{"formula": "orthorhombic H2IRb", "sg": "Pmmn", "xc": "SevenNet-0+D3(BJ) (machine-learned potential)", "remark": "doubtful: it relaxed to a cell whose proportions differ from the given one's by over 8%", "heat of formation [eV/atom]": -0.9}
{"formula": "hexagonal AsAuBe", "sg": "P63mc", "xc": "PET-MAD-S 1.6 (machine-learned potential)", "heat of formation [eV/atom]": 0.0}
{"formula": "FrLuSe2", "sg": "R-3m", "xc": "r2SCAN+SOC", "heat of formation [eV/atom]": -1.9}
{"formula": "orthorhombic C3Ge3Si2", "sg": "Fmm2", "xc": "HSE06", "heat of formation [eV/atom]": 0.3}